Relaxed structures from a DFT study of these cases:
- bulk wurtzite Zn0.67Mg0.33O; ordered alloy with zigzag chains of the rarer cation, stress-free
- bulk hcp Ti; stress-free
- a shorted capacitor of wurtzite Zn0.67Mg0.33O (0001) between Ti(0001) electrodes; 8 cation planes thick, ordered alloy with zigzag chains of the rarer cation, hcp Ti strained to fit the film, single domain

They can include metastable forms, forms that only their symmetry keeps from distorting, and reference structures, such as a clean host or a free molecule. Many lattices were held, and may come from another functional. Learned potentials proposed many of the starting structures, and made any amorphous part.

A periodic stack of film and electrode (8 Mg, 24 O, 24 Ti and 16 Zn atoms), relaxed in r2SCAN+rVV10 with its third lattice vector free:
72
Lattice="5.6074 0 0 -2.8037 4.8578 0 -0.8356 -0.3963 36.0348" pbc="T T T"
Zn 2.751 1.706 0.026
Zn -0.21 3.386 0.023
O 5.47 0.081 1.872
O 2.638 1.697 1.991
O -0.145 3.317 1.989
Zn 4.528 1.681 2.549
Mg 1.706 0.076 2.561
Zn 1.727 3.334 2.567
O 1.691 0.074 4.526
O -1.082 1.679 4.526
O 1.724 3.329 4.54
Zn 2.649 1.692 5.135
Zn -0.158 3.311 5.135
Mg -0.16 0.077 5.173
O -0.124 0.083 7.131
O 2.666 1.694 7.115
O -0.139 3.326 7.115
Mg 1.743 0.082 7.74
Zn -1.07 1.705 7.736
Zn 1.734 3.317 7.731
O 1.704 0.086 9.699
O -1.083 1.697 9.716
O 1.719 3.331 9.711
Mg -0.153 0.084 10.332
Zn 2.647 1.701 10.315
Zn -0.156 3.329 10.317
O -0.122 0.076 12.307
O 2.644 1.691 12.292
O -0.163 3.34 12.293
Zn -1.086 1.705 12.876
Zn 1.711 3.313 12.888
Mg 1.737 0.089 12.954
O -1.104 1.68 14.85
O 1.647 3.321 14.865
O 1.71 0.101 14.951
Mg -0.194 0.06 15.461
Zn 2.641 1.752 15.643
Zn -0.191 3.289 15.577
Zn -1.266 1.934 17.641
Zn 2.252 3.15 17.785
Mg 1.807 0.112 17.966
Ti 4.687 0.134 19.572
Ti 0.42 2.538 19.595
O 1.022 0.631 19.836
O 0.285 4.284 20.525
O -1.18 1.875 20.673
Ti 2.513 1.365 20.998
Ti -1.685 3.809 21.014
Ti 1.19 3.749 22.265
Ti -0.302 1.384 22.402
Ti 2.441 1.412 23.643
Ti -1.76 3.847 23.646
Ti 4.551 0.197 24.986
Ti 0.361 2.619 24.979
Ti 1.75 0.188 26.1
Ti 3.168 2.646 26.118
Ti -0.375 1.395 27.539
Ti 1.032 3.853 27.519
Ti 2.449 1.44 28.597
Ti -1.573 3.757 28.816
Ti 4.514 0.143 29.803
Ti 0.477 2.437 30.258
Ti 2.156 0.03 31.391
Ti -2.248 2.525 31.378
Ti -0.778 0.026 32.234
O 2.538 3.12 33.165
O 0.233 4.464 33.199
Ti 0.56 2.386 33.355
Ti 3.37 1.529 33.963
Ti -1.579 4.382 33.969
O -0.423 0.666 34.193
Mg 1.706 4.397 35.942
